Computed values

When Fm-3m TaN(100) on R-3c Al2O3(01-12) is calculated with r2SCAN+rVV10, the closest atomic contact across the interface is 1.96 angstrom and the interface dipole is -0.750 eV.

When I4/mmm MoSi2(001) on Fm-3m MnO(100) is calculated with r2SCAN+rVV10 with HSE06 band edges (remark: this method failed a lab check: a barrier's change between two metals on one substrate), the electron injection barrier is -0.108 eV and the hole injection barrier is 3.12 eV.

We ran HSE06 + SOC on a ZnxCd1−xSe (x = 0.5)/ZnxMg1−xSe (x = 0.375) heterostructure on a (001) InP substrate and found that its conduction band offset ΔEc (positive if lower in the first layer) is 0.678 eV, its valence band offset ΔEv (positive if lower in the second layer) is 0.480 eV, its calculated bandgap of the first layer is 1.75 eV and its calculated bandgap of the second layer is 2.91 eV.

When B2 HfCo (Pm-3m, cubic) is calculated with DFT (r2SCAN), the elastic shear modulus is 85 GPa and the Young's modulus of elasticity is 216 GPa.

We ran G0W0 with spin-orbit coupling on Be2HfF8 (P4/nnc, tetragonal) and found that its calculated energy gap is 11.89 eV.

We ran r2SCAN+rVV10 on 1T'-MoTe2(001) on top of YH2(111) and found that its separation work is 1.50 J/m^2, its closest atomic contact across the interface is 2.93 angstrom and its contact potential difference Φ(film) − Φ(substrate) is 1.84 eV.

When MgF2(110) on top of YF3(010) is calculated with r2SCAN+rVV10, the separation work is 0.877 J/m^2, the closest atomic contact across the interface is 1.92 angstrom and the interface dipole is 1.09 eV.

We ran r2SCAN+rVV10 on SnS2(0001) on top of Bi2GeTe4(0001) and found that its separation work is 0.223 J/m^2, its closest atomic contact across the interface is 3.54 angstrom and its interface dipole is 0.297 eV.

When P-3m1 Ti2O(01-11) on F-43m ZnS(110) is calculated with r2SCAN+rVV10 with HSE06 band edges (remark: this method failed a lab check: a barrier's change between two metals on one substrate), the electron injection barrier is 1.44 eV and the hole injection barrier is 1.97 eV.

We ran r2SCAN+rVV10 on Fe(110) on top of ZnF2(100), fit 2 and found that its closest atomic contact across the interface is 2.03 angstrom and its interface dipole is -0.681 eV.

When Sr2MgMn2As2O2 (I4/mmm, tetragonal) is calculated with DFT (r2SCAN), the calculated density is 5.12 g/cm^3, the decomposition energy ΔEd (compound minus competing phases) is -6 meV atom⁻¹ and the E_coh is 4.42 eV per atom.

We ran DFT (r2SCAN) on MgVSiO4 (Imma, orthorhombic) and found that its magnetic moment is 0.00 Bohr magnetons per atom.

We ran DFT (r2SCAN) on Li3Ga3Te2S4 (I-42d, tetragonal) and found that its calculated min. direct gap is 2.84 eV.

We ran DFT (r2SCAN) on KBeAs (Pnma, orthorhombic) and found that its elastic shear modulus is 14 GPa and its Young's modulus of elasticity is 36 GPa.

We ran r2SCAN+rVV10 with HSE06 band edges on Im-3m Cr(110) on Fd-3m C(110) (remark: this method failed a lab check: a barrier's change between two metals on one substrate) and found that its electron injection barrier is 4.12 eV and its hole injection barrier is 1.19 eV.

We ran r2SCAN+rVV10 on CoAl(110) on top of hexagonal GaN(11-20) (remark: this method failed a lab check: work of separation) and found that its separation work is 2.06 J/m^2.